Task: estimate the HISS result for O vacancy with added S near the amorphous SiO2/amorphous InGaZnO4 interface (1.3 Å into the amorphous InGaZnO4 from interface 1) (remark: one site in one model; one charge is only metastable; the glass itself may hold the carrier; the passivant doesn't stay bonded at the defect; includes a wider rearrangement of the stack; an unsure charge correction; its depth differs with its charge; the same calculation in HSE06 missed its lab check).
Answer: transition level above valence band of amorphous InGaZnO4 (+6/+5) 3.66 eV